crystal & space group & system & method & remark & result \\
\hline
PtRu(100) surface & Pmn21, orthorhombic & 4.1 Å film & DFT (PBEsol) & - & work function φ 5.07 eV \\
LuY2LaO6 & Cm, monoclinic & - & MACE-MPA-0 (machine-learned potential) & - & V/N 14.3 Å³ per atom \\
As4P3Br3 & - & neutral vacant P site (Va_P) (site 2 of 3) in a sheet, 30-atom cell, from the pure elements & DFT (PBE) & doubtful & defect formation energy -0.08 eV \\
CdI2 & - & Al incorporated on the Cd sublattice (Al_Cd) in a sheet, under +2.25% of biaxial strain in its plane, 25% Al & DFT (PBE) & doubtful & work function φ 4.17 eV \\